Computed values

Formula  System  Theory  Remark  Result
thermal ALD of TiSi2 on Si/Ti-terminated C54-TiSi2(131) (axes a < b < c) from TiI4, then SiH2Cl2  doses: 10 Pa for 2 s then 100 Pa for 10 s, with 5 s purges  a mean-field microkinetic model on RPBE//rev-vdW-DF2 (worse than guessing on published processes)  this model missed its lab check; some by-products' volatility is assumed; saturation is unsure, as dense layers rebuild the surface; etching; that may be false, as this functional puts deposition too far uphill; etching may be this functional's error  net Si gain per ALD cycle at a substrate temperature of 400 °C -7.5 atoms/nm²; net Ti gain per ALD cycle at a substrate temperature of 400 °C -3.7 atoms/nm²
thermal ALD of MoSi2 on Si-terminated tetragonal MoSi2(112) from MoF5, then SiH4, then H2  doses: 10 Pa for 2 s then 100 Pa for 10 s then 100 Pa for 10 s, with 5 s purges  a mean-field microkinetic model on r2SCAN+rVV10//rev-vdW-DF2 (worse than guessing on published processes)  this model missed its lab check; growth from the precursor alone may be false; saturation is unsure, as dense layers rebuild the surface; unlimited, CVD-like growth from an endless supply of gas, off the film's composition; the outcome rests on a by-product's vapour pressure, which is very unsure  net Si gain per ALD cycle at a substrate temperature of 200 °C 0.0073 atoms/nm²
thermal ALD of TiSi on Si-terminated TiSi(210) (axes b < c < a) from Ti(N(CH3)2)3Cp, then SiH2I2  doses: 10 Pa for 2 s then 100 Pa for 10 s, with 5 s purges  a mean-field microkinetic model on r2SCAN+rVV10//rev-vdW-DF2 (worse than guessing on published processes)  this model missed its lab check; the model has no sink for the precursor's carbon, so any that stays limits growth; some by-products' volatility is assumed; no growth of TiSi, with solid SiC favoured; that may be false, as this functional puts deposition too far uphill  net Si gain per ALD cycle at a substrate temperature of 100 °C 0.00 atoms/nm²; net Ti gain per ALD cycle at a substrate temperature of 100 °C 0.00 atoms/nm²; net Si gain per ALD cycle at a substrate temperature of 300 °C 0.00 atoms/nm²; net Ti gain per ALD cycle at a substrate temperature of 300 °C 0.00 atoms/nm²; net Si gain per ALD cycle at a substrate temperature of 400 °C 0.00 atoms/nm²; net Ti gain per ALD cycle at a substrate temperature of 400 °C 0.00 atoms/nm²
ZrSi2 thermal ALD on ZrSi2(021), Si-terminated (axes c < a < b), Zr(N(CH3)2)4 dose followed by SiH3N(CH3)2 dose  doses: 10 Pa for 2 s then 100 Pa for 10 s, with 5 s purges  a mean-field microkinetic model on rev-vdW-DF2 (worse than guessing on published processes)  this model missed its lab check; growth from the precursor alone may be false; the model has no sink for the precursor's carbon, so any that stays limits growth; no growth of ZrSi2, with solid C favoured; that may be false, as this functional puts deposition too far uphill  net Si gain per ALD cycle at a substrate temperature of 100 °C 0.00 atoms/nm²; net Zr gain per ALD cycle at a substrate temperature of 100 °C 0.00 atoms/nm²
WSi2 thermal ALD with alternating W(C6H6)2 and SiH2I2 pulses, W(C6H6)2 first, on Si-terminated tetragonal WSi2(112)  doses: 10 Pa for 2 s then 100 Pa for 10 s, with 5 s purges  a mean-field microkinetic model on rev-vdW-DF2 (worse than guessing on published processes)  this model missed its lab check; the model has no sink for the precursor's carbon, so any that stays limits growth; some by-products' volatility is assumed; saturation is unsure, as dense layers rebuild the surface; no growth of WSi2; that may be false, as this functional puts deposition too far uphill; the lack of growth may be false, as a ligand can't leave in the model  net Si gain per ALD cycle at a substrate temperature of 100 °C 0.00 atoms/nm²; net W gain per ALD cycle at a substrate temperature of 100 °C 0.00 atoms/nm²
thermal ALD of Ti5Si3 on Si/Ti-terminated Ti5Si3(0001) from Ti(N(CH3)2)2Cl2, then Si3H8  doses: 10 Pa for 2 s then 100 Pa for 10 s, with 5 s purges  a mean-field microkinetic model on optB88-vdW//rev-vdW-DF2 (worse than guessing on published processes)  this model missed its lab check; growth from the precursor alone may be false; the model has no sink for the precursor's carbon, so any that stays limits growth; no growth of Ti5Si3, with solid SiC favoured; that may be false, as this functional puts deposition too far uphill; not yet steady  net Si gain per ALD cycle at a substrate temperature of 300 °C 0.00 atoms/nm²; net Ti gain per ALD cycle at a substrate temperature of 300 °C 0.00 atoms/nm²